Simulation summary

GaCdBaGe₂ in I4̄m2 by r2SCAN+SOC => calculated band gap 0.00 eV
CdHg2Zn2Te5 in R3m, on the lattice of MgHg2Zn2Te5 by PBE0-1/3 => calculated band gap 2.06 eV
CaLaMg4 in Imm2, on the lattice of CaLaIn4 by vdW-DF2 => calculated band gap 0.00 eV
zinc-blende AlAs in F4̄3m, ε_biax = +0.75% in the (110) plane by HISS => calculated band gap 2.33 eV; vs measured: unstrained AlAs (F-43m): band gap = 2.2 eV (0 K)
cotunnite-type CaH₂ in Pnma by hybrid DFT (HSE06) => calculated band gap 4.12 eV
AlNaO₂ in P6₃/mmc, in the AgAlO₂ lattice by DFT (LDA) => calculated band gap 1.75 eV
Mg2NiPd in Fm-3m, on the lattice of Mg2NiCu by DFT (r2SCAN) => calculated band gap 0.00 eV
Pb₂HfGeO₈ in Cmm2 by LMBJ => calculated band gap 1.81 eV